Calculated properties

At the r²SCAN level, an O atom (bonded to 1 In, 1 Ga and 1 Zn; 2.91 Å from the defect) at interstitial H (charge -1; as a hydroxyl; nearest metals Zn at 2.4 Å, In at 2.5 Å, Zn at 2.5 Å, Zn at 2.9 Å and Ga at 3.1 Å) in InGaZnO4 in a low-density amorphous state at 4.75 g/cm³ (remark: not checked against measurements; a learned potential made the glass; metals trap two of the electrons, and in HSE06 such forms are almost never as stable as charge +1; without the cell's charged background, about 0.2 eV higher per unit of positive charge; with the core hole its sign may differ) shows an initial-state oxygen 1s core-electron binding energy minus its mean value in the film without defects of -0.52 eV and an initial-state oxygen 1s core-electron binding energy minus that of the same atom without the defect of 0.06 eV.